Within DD-PBE0, a neutral Cl-site vacancy (VCl) in lithium silver chloride LiAgCl$_{2}$ (P$\bar{4}$m2) (32-atom cell) is found to have a computed gap between filled and empty levels of 2.457 eV, a net spin moment of the cell of 1 μB and a largest spin moment on one atom of 0.145 μB.